Simulation summary

fluorinated m-HfO2(001) with 7.6 bridging F/nm², F atom (in F5Mo; bonded to Mo; F-Mo 1.81 Å; one of 3 alike) of reacted MoF6 (split into F5Mo (on Hf and O) and F (on Hf)), surface concentration Γ = 0.95 nm⁻² by r2SCAN ΔSCF on r2SCAN+rVV10 geometries (remark: its lab check passed, but had no case like this; one of several forms of this termination; the surface is metastable, as it has a lower form; other products may be lower; less sure, as electrons probably drifted into a level that the hole pulls down) => core-level F 1s binding energy (from the vacuum level of the adsorbate-free surface, calibrated to one measured line) 691.64 eV